{"compound": "Ga2Pd7Sc(100)", "space_group": "I4/mmm", "system": "thickness t = 4.0 Å", "method": "r2SCAN", "work function [eV]": 4.5}
{"compound": "AgF6Te(001)", "space_group": "Fm-3m", "system": "thickness t = 8.6 Å", "method": "PBEsol", "work function [eV]": 6.8}